Relaxed structures from a DFT study of interstitial H near the interface of SiO2 on the polar faces of 4H-SiC (model 3)

They can include metastable forms and reference structures, such as a clean host or a free molecule. Learned potentials proposed many of the starting structures, and made any amorphous part.

A periodic cell (C91H9O62Si119, charge +1), relaxed in r2SCAN:
281
Lattice="11.0972 0 0 -0.4268 11.089 0 -0.2774 0.1456 26.3739" pbc="T T T"
C 4.115 4.503 0.585
C 3.261 7.479 0.577
C 0.02 0.05 0.727
C 8.015 0.789 0.662
C 5.017 1.53 0.682
C 1.945 2.19 0.73
C 10.114 3.015 0.711
C 7.123 3.768 0.663
C 1.142 5.223 0.725
C 6.3 6.712 0.744
C 5.493 9.647 0.671
C 9.283 5.97 0.774
C 0.318 8.175 0.764
C 8.485 8.985 0.797
C 2.424 10.402 0.853
Si 3.708 2.764 1.219
Si 9.742 1.277 1.274
Si 6.728 2.037 1.304
Si 0.707 3.507 1.323
Si 8.834 4.248 1.312
Si 5.841 4.985 1.296
Si 2.852 5.731 1.259
Si 8.014 7.203 1.332
Si 5.004 7.937 1.299
Si 4.207 10.898 1.293
Si -0.121 6.453 1.354
Si 2.011 8.632 1.37
Si 10.202 9.433 1.39
Si 7.163 10.187 1.369
Si 1.608 0.558 1.598
C 3.708 2.764 3.143
C 9.717 1.276 3.185
C 6.714 2.025 3.187
C 0.734 3.499 3.21
C 8.842 4.239 3.201
C 5.846 4.983 3.18
C 2.872 5.731 3.163
C -0.11 6.462 3.233
C 8.003 7.219 3.214
C 4.996 7.942 3.186
C 2.026 8.669 3.241
C 7.15 10.165 3.232
C 4.155 10.891 3.188
C 10.161 9.427 3.259
C 1.603 0.54 3.379
Si 6.292 0.303 3.847
Si 8.426 2.514 3.831
Si 5.424 3.26 3.812
Si 2.445 4.003 3.82
Si 7.563 5.477 3.831
Si 4.571 6.215 3.826
Si 6.711 8.432 3.844
Si 3.331 1.054 3.876
Si 0.298 1.796 3.895
Si 10.551 4.738 3.852
Si 1.596 6.941 3.864
Si 9.711 7.695 3.87
Si 3.731 9.168 3.856
Si 0.75 9.886 3.933
Si 8.864 10.653 3.866
C 6.288 0.296 5.732
C 8.425 2.513 5.724
C 5.429 3.258 5.707
C 2.45 4.002 5.719
C 10.561 4.741 5.741
C 7.565 5.477 5.722
C 4.574 6.218 5.717
C 1.599 6.954 5.75
C 6.709 8.429 5.732
C 3.726 9.175 5.744
C 3.315 1.047 5.756
C 0.31 1.788 5.769
C 9.707 7.697 5.756
C 0.748 9.903 5.8
C 8.857 10.649 5.752
Si 6.711 2.025 6.347
Si 5.854 4.986 6.345
Si 1.598 0.554 6.401
Si 9.701 1.286 6.379
Si 3.729 2.776 6.364
Si 0.746 3.516 6.38
Si 8.852 4.245 6.353
Si 2.875 5.723 6.371
Si -0.108 6.466 6.384
Si 7.995 7.202 6.365
Si 5.002 7.937 6.368
Si 2.028 8.671 6.405
Si 10.13 9.416 6.408
Si 7.144 10.15 6.368
Si 4.158 10.896 6.379
C 6.709 2.021 8.225
C 3.721 2.774 8.242
C 8.859 4.25 8.23
C 5.851 4.987 8.227
C 8.002 7.205 8.244
C 1.593 0.556 8.289
C 9.705 1.282 8.25
C 0.749 3.515 8.264
C 2.87 5.726 8.257
C -0.102 6.477 8.27
C 4.997 7.936 8.252
C 2.023 8.677 8.29
C 10.133 9.422 8.294
C 7.145 10.143 8.25
C 4.15 10.894 8.256
Si 7.144 3.756 8.834
Si 10.977 0.06 8.929
Si 7.996 0.785 8.861
Si 4.992 1.539 8.87
Si 2.028 2.285 8.917
Si 10.134 3.006 8.873
Si 4.141 4.492 8.886
Si 1.168 5.241 8.911
Si 9.287 5.981 8.88
Si 6.296 6.714 8.867
Si 3.294 7.441 8.92
Si 0.317 8.198 8.944
Si 8.431 8.918 8.919
Si 5.433 9.66 8.883
Si 2.445 10.404 8.916
C 7.989 0.774 10.731
C 7.147 3.759 10.695
C 6.303 6.719 10.743
C 10.97 0.068 10.837
C 4.981 1.539 10.751
C 2.031 2.292 10.822
C 10.134 2.996 10.75
C 4.132 4.493 10.777
C 1.162 5.245 10.808
C 9.304 5.987 10.763
C 3.285 7.437 10.828
C 8.441 8.909 10.83
C 5.429 9.654 10.765
C 2.441 10.41 10.807
C 0.323 8.214 10.862
Si 6.708 2.026 11.285
Si 8.866 4.25 11.312
Si 5.861 4.989 11.309
Si 1.592 0.564 11.441
Si 9.653 1.297 11.428
Si 0.725 3.52 11.413
Si 8.009 7.163 11.438
Si 5.009 7.924 11.392
Si 7.141 10.142 11.389
Si 4.158 10.896 11.392
Si 3.747 2.784 11.468
Si 2.858 5.707 11.475
Si -0.1 6.483 11.464
Si 2.036 8.702 11.493
Si 10.136 9.442 11.517
C 6.702 2.006 13.094
C 8.892 4.263 13.133
C 5.842 4.996 13.124
C 1.593 0.597 13.323
C 0.695 3.527 13.292
C 5.014 7.892 13.264
C 7.126 10.119 13.262
C 4.177 10.892 13.275
C 9.6 1.308 13.352
C 3.778 2.791 13.447
C 2.851 5.686 13.433
C -0.076 6.496 13.383
C 8.014 7.119 13.364
C 2.067 8.731 13.429
C 10.142 9.469 13.479
Si 6.31 0.343 13.774
Si 0.226 1.804 13.845
Si 6.726 8.362 13.848
Si 3.348 1.034 13.919
Si 8.27 2.662 13.862
Si 5.634 3.31 13.893
Si 10.499 4.768 13.888
Si 7.523 5.275 13.884
Si 4.618 6.15 13.863
Si 2.375 3.924 14.043
Si 1.636 7.005 14.036
Si 9.702 7.692 14.019
Si 3.841 9.171 13.966
Si 8.765 10.669 14
Si 0.793 10.002 14.071
C 7.15 3.738 15.111
O 6.432 0.564 15.392
O 3.411 0.856 15.543
O 0.078 1.877 15.458
O 10.195 4.838 15.519
O 4.832 5.955 15.475
H 9.689 7.66 15.502
O 6.687 8.263 15.474
O 4.208 9.155 15.6
O 8.444 10.684 15.636
O 2.036 3.65 15.678
O 1.757 7.204 15.675
O 1.002 10.253 15.718
H 7.156 3.732 16.197
Si 1 2.659 16.525
Si 5.531 8.756 16.498
Si 7.096 11.109 16.454
Si 2.387 0.179 16.596
Si 10.495 4.892 17.105
Si 4.689 6.058 17.071
Si 1.846 6.764 17.229
O 1.693 1.457 17.343
O 6.283 9.961 17.286
O 7.903 1.208 17.465
O -0.01 3.441 17.519
O 0.563 5.891 17.511
O 3.156 5.877 17.496
O 5.189 7.544 17.514
O 5.495 4.87 17.789
O 2.715 10.542 17.816
O 9.3 5.497 18.027
O 1.816 7.865 18.418
Si 7.596 1.683 18.953
O 7.025 3.191 19.006
Si 5.709 4.109 19.193
Si 9.61 6.275 19.442
O 10.494 7.654 19.438
Si 2.57 10.54 19.426
O 4.454 3.176 19.618
O 6.532 0.693 19.693
Si 0.897 8.229 19.712
O 8.99 1.642 19.784
O 1.147 9.838 19.845
O 3.822 9.624 19.929
O 8.163 6.683 20.022
O 3.054 0.942 20.078
O 5.956 5.223 20.338
O 10.405 5.176 20.354
O 5.861 7.875 20.53
Si 3.841 2.189 20.756
Si 6.752 6.552 20.785
Si 4.77 8.952 21.047
O 1.354 7.635 21.171
Si 6.276 0.618 21.3
Si 9.044 1.714 21.387
O 5.022 1.56 21.678
O 2.919 3.062 21.758
Si 10.353 4.515 21.823
O 5.576 10.177 21.764
O 9.424 3.196 21.864
O 10.111 0.658 21.994
O 7.602 1.247 21.994
O 2.812 5.721 22.097
O 3.805 8.173 22.086
Si 2.467 7.293 22.288
O 0.696 4.176 22.449
O 7.081 6.371 22.37
Si 2.299 4.274 22.614
O 9.644 5.597 22.777
O 8.658 9.636 23.235
Si 8.24 5.995 23.418
Si 9.444 11.041 23.411
O 2.005 7.608 23.866
O -0.168 10.982 24.102
O 2.707 4.213 24.203
O 8.594 7.285 24.314
Si 7.971 8.739 24.4
O 9.025 0.826 24.47
O 7.79 4.893 24.485
O 6.353 8.62 24.49
O 5.285 4.15 24.591
O 7.129 2.428 24.656
O 4.103 6.431 24.742
O 3.835 9.21 24.741
O 5.928 11.119 24.664
Si 3.925 4.837 25.093
Si 3.154 7.709 25.052
H 2.415 10.261 25.119
Si 7.578 0.995 25.187
Si 6.761 3.882 25.183
Si 5.345 9.701 25.196
Si 0.677 0.468 25.533
O 1.34 1.971 25.666
O 8.456 9.452 25.763
O 1.732 10.595 25.753
H 4.764 1.663 25.958
H 9.859 3.192 25.986
H 0.813 5.361 25.999
H 6.043 6.854 26.023
H 0.028 8.314 26.04
H 9.038 6.128 26.059

A periodic cell (C91H9O62Si119, charge -1), relaxed in r2SCAN:
281
Lattice="11.0972 0 0 -0.4268 11.089 0 -0.2774 0.1456 26.3739" pbc="T T T"
C 4.123 4.496 0.592
C 3.273 7.486 0.582
C 0.038 0.056 0.74
C 8.037 0.794 0.681
C 5.032 1.528 0.692
C 1.959 2.186 0.745
C 10.13 3.016 0.725
C 7.138 3.769 0.676
C 1.154 5.223 0.737
C 5.506 9.646 0.68
C 9.297 5.972 0.786
C 6.311 6.711 0.756
C 0.333 8.176 0.783
C 8.507 8.982 0.813
C 2.414 10.414 0.832
Si 3.718 2.755 1.222
Si 9.773 1.265 1.269
Si 6.742 2.031 1.301
Si 0.727 3.5 1.327
Si 8.849 4.246 1.313
Si 5.849 4.982 1.292
Si 2.869 5.741 1.25
Si 8.027 7.207 1.335
Si 5.01 7.943 1.293
Si 4.19 10.885 1.272
Si -0.105 6.46 1.356
Si 2.031 8.659 1.361
Si 10.227 9.45 1.393
Si 7.173 10.187 1.361
Si 1.623 0.545 1.608
C 9.733 1.279 3.199
C 6.728 2.024 3.196
C 3.723 2.763 3.158
C 0.748 3.501 3.224
C 8.856 4.24 3.211
C 5.859 4.982 3.189
C 2.885 5.732 3.17
C -0.097 6.462 3.244
C 8.017 7.218 3.225
C 5.01 7.942 3.195
C 7.167 10.164 3.238
C 4.169 10.891 3.193
C 2.04 8.668 3.254
C 10.178 9.428 3.276
C 1.615 0.546 3.402
Si 6.302 0.3 3.841
Si 8.441 2.511 3.83
Si 5.438 3.258 3.812
Si 2.46 4.003 3.819
Si 7.576 5.477 3.83
Si 4.584 6.217 3.824
Si 6.724 8.434 3.842
Si 3.345 1.05 3.877
Si 0.313 1.795 3.9
Si 10.566 4.739 3.853
Si 1.612 6.946 3.862
Si 9.726 7.699 3.871
Si 3.744 9.171 3.853
Si 0.768 9.889 3.936
Si 8.881 10.655 3.866
C 6.303 0.296 5.738
C 8.439 2.514 5.733
C 5.444 3.258 5.716
C 2.464 4.002 5.728
C 7.579 5.477 5.73
C 4.588 6.218 5.725
C 6.723 8.43 5.739
C 3.331 1.048 5.767
C 0.323 1.79 5.783
C 10.574 4.742 5.751
C 1.613 6.953 5.759
C 9.722 7.697 5.765
C 3.741 9.175 5.752
C 0.763 9.903 5.813
C 8.871 10.649 5.762
Si 6.726 2.024 6.347
Si 5.867 4.986 6.346
Si 1.613 0.555 6.402
Si 9.715 1.287 6.382
Si 3.743 2.776 6.365
Si 0.76 3.516 6.382
Si 8.866 4.245 6.355
Si 2.889 5.723 6.371
Si -0.094 6.467 6.385
Si 8.01 7.202 6.365
Si 5.016 7.938 6.368
Si 2.043 8.672 6.406
Si 10.145 9.417 6.41
Si 7.159 10.151 6.368
Si 4.174 10.896 6.379
C 6.724 2.021 8.231
C 3.736 2.775 8.249
C 8.874 4.25 8.238
C 5.865 4.987 8.233
C 1.607 0.557 8.297
C 9.719 1.282 8.26
C 0.763 3.516 8.273
C 2.884 5.726 8.263
C -0.089 6.477 8.277
C 8.016 7.205 8.251
C 5.012 7.936 8.258
C 2.037 8.678 8.297
C 10.147 9.422 8.302
C 7.16 10.143 8.258
C 4.165 10.895 8.262
Si 7.158 3.755 8.838
Si 10.992 0.06 8.935
Si 8.011 0.784 8.867
Si 5.007 1.54 8.872
Si 2.043 2.285 8.921
Si 10.148 3.005 8.879
Si 4.155 4.492 8.888
Si 1.182 5.241 8.914
Si 9.301 5.981 8.884
Si 6.311 6.714 8.869
Si 3.308 7.441 8.921
Si 0.331 8.198 8.947
Si 8.445 8.918 8.924
Si 5.447 9.661 8.885
Si 2.461 10.406 8.918
C 8.004 0.773 10.74
C 7.162 3.758 10.701
C 6.319 6.718 10.746
C -0.112 0.068 10.847
C 4.997 1.541 10.755
C 2.046 2.293 10.829
C 10.148 2.995 10.759
C 4.147 4.494 10.781
C 1.175 5.245 10.813
C 9.318 5.986 10.77
C 3.298 7.437 10.828
C 8.456 8.909 10.839
C 5.444 9.655 10.768
C 2.458 10.412 10.812
C 0.336 8.212 10.866
Si 6.723 2.026 11.292
Si 8.879 4.25 11.319
Si 5.875 4.99 11.312
Si 1.609 0.564 11.448
Si 9.668 1.296 11.439
Si 0.739 3.519 11.42
Si 8.023 7.163 11.444
Si 5.023 7.924 11.389
Si 7.154 10.142 11.398
Si 4.176 10.9 11.396
Si 3.762 2.785 11.472
Si 2.871 5.707 11.476
Si -0.087 6.481 11.472
Si 2.049 8.703 11.491
Si 10.152 9.441 11.525
C 6.717 2.007 13.101
C 8.903 4.261 13.138
C 5.857 4.997 13.127
C 1.611 0.598 13.33
C 0.708 3.525 13.298
C 5.025 7.893 13.256
C 7.141 10.116 13.271
C 4.199 10.9 13.277
C 9.614 1.305 13.367
C 3.794 2.792 13.447
C 2.863 5.685 13.429
C -0.063 6.492 13.394
C 8.027 7.119 13.371
C 2.081 8.733 13.418
C 10.161 9.467 13.487
Si 6.334 0.346 13.798
Si 3.367 1.036 13.928
Si 0.243 1.803 13.859
Si 8.282 2.663 13.875
Si 5.649 3.312 13.898
Si 10.509 4.762 13.902
Si 7.535 5.273 13.894
Si 4.629 6.153 13.862
Si 6.733 8.358 13.853
Si 3.85 9.177 13.949
Si 2.391 3.923 14.046
Si 1.655 7.008 14.037
Si 9.716 7.691 14.027
Si 8.781 10.661 14.014
Si 0.817 10.003 14.083
C 7.16 3.739 15.12
O 6.499 0.582 15.409
O 3.441 0.859 15.548
O 0.105 1.875 15.47
O 10.186 4.806 15.526
O 4.837 5.966 15.467
H 9.699 7.657 15.509
O 6.667 8.24 15.473
O 4.204 9.184 15.572
O 8.469 10.646 15.643
O 2.065 3.638 15.674
O 1.794 7.227 15.664
O 1.048 10.25 15.724
H 7.158 3.726 16.206
Si 1.038 2.65 16.538
Si 5.506 8.762 16.486
Si 7.134 11.081 16.495
Si 2.439 0.167 16.621
Si 10.506 4.877 17.116
Si 4.682 6.075 17.07
Si 1.86 6.765 17.221
O 1.728 1.446 17.347
O 6.271 9.939 17.271
O 0.558 5.913 17.446
O 0.04 3.444 17.527
O 3.148 5.84 17.461
O 5.105 7.581 17.494
O 7.982 1.065 17.582
O 5.568 4.97 17.785
O 2.781 10.54 17.827
O 9.329 5.468 18.055
O 1.836 7.858 18.404
O 6.767 2.978 18.764
Si 7.462 1.545 19.041
Si 5.627 4.044 19.12
O 4.159 3.387 19.379
Si 9.645 6.236 19.486
O 10.545 7.611 19.458
Si 2.667 10.527 19.459
Si 0.943 8.232 19.722
O 6.513 0.516 19.809
O 1.206 9.844 19.825
O 8.837 1.77 19.881
O 3.86 9.546 19.94
O 8.195 6.637 20.048
O 3.202 0.933 20.087
O 6.099 4.998 20.341
O 10.423 5.112 20.379
O 5.761 7.604 20.401
Si 3.89 2.333 20.616
Si 6.763 6.404 20.765
Si 4.882 8.841 21.004
O 5.336 2.109 21.231
O 1.409 7.638 21.164
Si 6.111 0.573 21.508
Si 8.913 1.72 21.485
O 5.89 9.924 21.586
O 2.904 3.05 21.7
Si 10.341 4.466 21.864
O 10.083 0.712 22.009
O 9.347 3.206 21.971
O 7.548 1.169 22.134
O 2.796 5.691 22.092
O 3.877 8.111 22.071
Si 2.522 7.28 22.286
O 7.086 6.311 22.363
O 0.689 4.121 22.479
H 5.078 0.386 22.581
Si 2.3 4.235 22.598
O 9.673 5.606 22.781
O 8.753 9.652 23.271
Si 8.259 5.989 23.414
Si 9.497 11.084 23.43
O 2.033 7.597 23.85
O -0.117 11.033 24.094
O 2.732 4.171 24.187
O 8.642 7.279 24.294
Si 8.055 8.748 24.41
O 9.075 0.836 24.521
O 7.814 4.904 24.51
O 6.452 8.607 24.547
O 5.305 4.149 24.609
O 7.154 2.429 24.687
O 3.959 9.123 24.703
O 6.001 11.091 24.71
O 4.089 6.408 24.763
Si 3.175 7.734 25.035
Si 3.927 4.82 25.085
Si 7.619 0.994 25.195
Si 6.781 3.884 25.189
Si 5.391 9.674 25.192
Si 0.82 0.398 25.544
O 1.361 1.973 25.701
O 8.555 9.423 25.793
O 1.743 10.555 25.784
H 4.767 1.655 25.967
H 9.885 3.182 26
H 0.823 5.361 26.011
H 6.053 6.859 26.035
H 9.049 6.134 26.07
H 0.054 8.334 26.059

A periodic cell (C91H9O62Si119, charge -1), relaxed in r2SCAN:
281
Lattice="11.0972 0 0 -0.4268 11.089 0 -0.2774 0.1456 26.3739" pbc="T T T"
C 4.119 4.481 0.603
C 3.276 7.47 0.562
C 0.041 0.048 0.737
C 8.034 0.785 0.66
C 5.028 1.519 0.692
C 1.959 2.178 0.749
C 10.129 3.008 0.719
C 7.131 3.759 0.671
C 1.153 5.215 0.734
C 6.311 6.702 0.745
C 5.507 9.641 0.658
C 9.297 5.961 0.782
C 0.333 8.166 0.777
C 8.51 8.98 0.801
C 2.416 10.403 0.83
Si 3.716 2.744 1.23
Si 2.867 5.732 1.247
Si 9.772 1.257 1.259
Si 6.738 2.022 1.295
Si 0.725 3.493 1.325
Si 8.845 4.237 1.306
Si 5.845 4.974 1.29
Si 8.027 7.2 1.321
Si 5.008 7.935 1.274
Si 2.034 8.645 1.349
Si 7.171 10.18 1.348
Si 4.191 10.876 1.266
Si -0.106 6.451 1.353
Si 10.228 9.441 1.388
Si 1.624 0.535 1.609
C 9.729 1.271 3.19
C 6.726 2.016 3.19
C 3.721 2.754 3.161
C 0.745 3.494 3.221
C 8.853 4.232 3.206
C 5.857 4.976 3.185
C 2.883 5.725 3.167
C -0.099 6.455 3.24
C 8.015 7.213 3.214
C 5.008 7.936 3.182
C 2.039 8.659 3.245
C 7.164 10.158 3.227
C 4.168 10.882 3.188
C 10.176 9.421 3.271
C 1.613 0.537 3.401
Si 6.3 0.293 3.836
Si 8.438 2.505 3.825
Si 5.436 3.251 3.809
Si 2.458 3.997 3.818
Si 10.563 4.732 3.849
Si 7.574 5.472 3.824
Si 4.582 6.212 3.818
Si 6.721 8.428 3.832
Si 3.742 9.162 3.846
Si 3.343 1.041 3.876
Si 0.31 1.788 3.896
Si 1.61 6.939 3.858
Si 9.724 7.692 3.865
Si 0.767 9.879 3.932
Si 8.878 10.647 3.859
C 6.3 0.29 5.733
C 8.436 2.509 5.728
C 5.441 3.253 5.713
C 2.461 3.997 5.726
C 10.571 4.736 5.747
C 7.576 5.473 5.725
C 4.585 6.213 5.72
C 6.72 8.424 5.732
C 3.738 9.169 5.747
C 3.328 1.041 5.765
C 0.319 1.784 5.778
C 1.61 6.947 5.756
C 9.718 7.691 5.761
C 0.76 9.896 5.809
C 8.868 10.644 5.756
Si 6.723 2.019 6.344
Si 5.864 4.981 6.342
Si 1.61 0.549 6.398
Si 9.712 1.281 6.377
Si 3.74 2.77 6.363
Si 0.756 3.511 6.379
Si 8.862 4.241 6.35
Si 2.886 5.718 6.369
Si -0.097 6.462 6.383
Si 8.006 7.197 6.361
Si 5.013 7.933 6.364
Si 2.04 8.666 6.403
Si 10.142 9.411 6.405
Si 7.155 10.145 6.363
Si 4.171 10.89 6.377
C 6.719 2.017 8.228
C 3.732 2.771 8.246
C 8.869 4.247 8.234
C 5.861 4.984 8.231
C 8.012 7.201 8.247
C 1.603 0.552 8.294
C 9.714 1.278 8.255
C 0.759 3.512 8.27
C 2.881 5.723 8.262
C -0.092 6.473 8.276
C 5.008 7.931 8.255
C 2.033 8.673 8.295
C 10.143 9.417 8.298
C 7.155 10.138 8.253
C 4.161 10.889 8.26
Si 7.154 3.752 8.834
Si 10.986 0.056 8.93
Si 8.006 0.78 8.861
Si 5.001 1.535 8.87
Si 2.038 2.282 8.918
Si 10.144 3.002 8.875
Si 4.151 4.488 8.886
Si 1.178 5.238 8.913
Si 9.297 5.978 8.882
Si 6.306 6.711 8.868
Si 3.305 7.437 8.922
Si 0.327 8.194 8.946
Si 8.441 8.914 8.92
Si 5.443 9.655 8.884
Si 2.455 10.401 8.916
C 7.998 0.77 10.733
C 7.158 3.756 10.697
C 6.313 6.716 10.746
C 10.978 0.066 10.84
C 4.99 1.536 10.754
C 2.039 2.291 10.827
C 10.143 2.995 10.754
C 4.142 4.491 10.78
C 1.172 5.244 10.814
C 9.313 5.985 10.768
C 3.295 7.435 10.832
C 8.45 8.906 10.835
C 5.438 9.65 10.77
C 2.45 10.409 10.809
C 0.331 8.211 10.868
Si 6.717 2.023 11.286
Si 8.875 4.248 11.317
Si 5.87 4.986 11.31
Si 1.601 0.562 11.443
Si 9.662 1.295 11.43
Si 0.733 3.519 11.419
Si 8.018 7.161 11.444
Si 5.019 7.92 11.399
Si 7.149 10.14 11.394
Si 4.166 10.893 11.395
Si 3.756 2.781 11.471
Si 2.869 5.704 11.482
Si -0.091 6.48 11.473
Si 2.046 8.701 11.497
Si 10.143 9.44 11.522
C 6.711 2.005 13.093
C 8.9 4.262 13.138
C 5.852 4.993 13.124
C 1.599 0.598 13.322
C 0.701 3.528 13.298
C 5.024 7.887 13.271
C 7.134 10.119 13.267
C 4.184 10.891 13.275
C 9.607 1.308 13.353
C 3.786 2.789 13.448
C 2.863 5.683 13.44
C -0.068 6.494 13.393
C 8.022 7.118 13.371
C 2.077 8.732 13.427
C 10.147 9.47 13.485
Si 6.315 0.342 13.778
Si 3.353 1.032 13.923
Si 0.233 1.805 13.85
Si 8.277 2.661 13.866
Si 5.642 3.308 13.895
Si 10.503 4.768 13.91
Si 7.529 5.271 13.89
Si 4.632 6.144 13.878
Si 6.734 8.362 13.86
Si 1.65 7.007 14.042
Si 9.71 7.692 14.027
Si 3.852 9.169 13.976
Si 8.769 10.674 14.011
Si 2.382 3.922 14.051
Si 0.803 10.003 14.077
C 7.155 3.735 15.113
O 6.431 0.574 15.389
O 3.411 0.858 15.54
O 0.077 1.881 15.46
O 10.179 4.833 15.537
O 4.871 5.93 15.481
H 9.696 7.661 15.509
O 6.701 8.27 15.482
O 4.229 9.155 15.6
O 8.442 10.711 15.641
O 2.041 3.64 15.678
O 1.787 7.22 15.667
O 1.007 10.258 15.714
H 7.155 3.728 16.199
Si 1.004 2.654 16.535
Si 5.545 8.759 16.52
Si 7.092 11.139 16.47
Si 2.402 0.171 16.611
Si 10.501 4.898 17.131
Si 4.72 6.038 17.089
Si 1.876 6.763 17.224
O 1.696 1.451 17.34
O 6.295 9.976 17.284
O 7.881 1.261 17.452
O -0.005 3.439 17.523
O 0.597 5.88 17.463
O 3.176 5.856 17.461
O 5.214 7.529 17.505
O 5.504 4.849 17.816
O 2.746 10.522 17.789
O 9.343 5.509 18.082
O 1.85 7.856 18.398
Si 7.606 1.72 18.966
O 7.078 3.246 19.04
Si 5.754 4.159 19.269
O 10.553 7.673 19.428
Si 2.701 10.481 19.425
Si 9.634 6.32 19.501
O 6.534 0.751 19.686
O 9.025 1.61 19.75
O 4.516 3.217 19.731
Si 0.967 8.228 19.724
O 3.953 9.532 19.788
O 1.239 9.83 19.835
O 3.182 0.916 20.009
O 8.194 6.753 20.043
O 6.005 5.326 20.339
O 10.45 5.241 20.428
O 5.906 8.024 20.592
Si 3.905 2.135 20.796
Si 6.746 6.707 20.808
O 1.415 7.603 21.154
Si 6.343 0.59 21.311
Si 4.627 9.062 21.257
Si 9.07 1.719 21.358
O 5.079 1.518 21.718
O 5.84 10.156 21.742
O 2.9 2.911 21.803
O 9.354 3.235 21.772
Si 10.353 4.486 21.854
O 10.161 0.712 21.997
O 7.645 1.293 21.983
O 3.986 7.669 21.959
H 3.601 9.894 22.05
O 2.631 5.538 22.074
Si 2.518 7.144 22.254
O 7.152 6.42 22.376
O 0.631 3.955 22.499
Si 2.235 4.105 22.652
O 9.681 5.524 22.877
O 8.783 9.647 23.243
Si 8.268 6.018 23.439
Si 9.523 11.079 23.416
O 2.051 7.534 23.819
O -0.108 11.034 24.098
O 2.683 4.112 24.237
O 8.706 7.294 24.324
Si 8.092 8.755 24.402
O 9.052 0.819 24.469
O 7.717 4.971 24.524
O 6.487 8.633 24.523
O 5.259 4.048 24.619
O 7.207 2.449 24.661
O 3.99 9.066 24.669
O 5.958 11.12 24.671
O 4.093 6.346 24.758
Si 3.189 7.687 24.999
Si 3.903 4.767 25.098
Si 7.609 0.993 25.173
Si 6.756 3.878 25.186
Si 5.396 9.674 25.164
Si 0.831 0.389 25.548
O 1.366 1.963 25.705
O 8.564 9.45 25.785
O 1.753 10.546 25.78
H 4.756 1.651 25.966
H 9.887 3.177 25.994
H 0.821 5.354 26.008
H 6.053 6.843 26.023
H 9.055 6.124 26.066
H 0.052 8.32 26.052
